Simulation summary

Calculations on MnAlB in C2/m, monoclinic with AM05 yield a D(E) averaged from about 0.2 eV below to about 0.2 eV above E_F of 0.238 states/eV per atom.